According to PET-OMat-S (machine-learned potential), SnGe2SiSe8 in P2 has a formation energy of -0.32 eV per atom.
At the r2SCAN level, Mg5VO6 in C2/m (remark: doubtful) shows a hole mass (harmonic mean over directions) of 5.521 m_e.
At the r2SCAN level, the (100) face of FeCo5Ni12 in Cmmm (10.4 Å thin film) shows a work function of 4.72 eV.
At the WC level, the (311) surface of Sr2Rh in Fm-3m (10.9 Å film) (remark: doubtful: it includes the strain energy of another functional's geometry) shows a surface energy of 0.64 J/m².
At the HSE06 level, the neutral C interstitial (C_i) in Zr3B4 in Immm (35-atom simulation cell, B-rich chemical potentials) (remark: doubtful: it includes the strain energy of another functional's geometry) shows a formation energy of -0.35 eV.
At the r2SCAN level, an In dopant on a Zn site (In_Zn) (next to 6 Cu, 2 Pd and 4 Zn) in PdCu5Zn6 in C2/m (1 out of 18) (remark: doubtful: it relaxed to a cell whose proportions differ from the given one's by over 8%) shows a density of states within about 0.4 eV of the Fermi level of 0.248 states/eV per atom.
At the MS1 level, the (100) face of Zr2AuGe2 in P4/mbm (6.8 Å thin film) (remark: doubtful: it includes the strain energy of another functional's geometry) shows a surface energy of 1.65 J/m².
According to PET-OMat-S+D3(BJ) (machine-learned potential), the (100) face of HfTiNiSi2 in I-4m2 (9.5 Å thin film) has a surface energy of 2.32 J/m².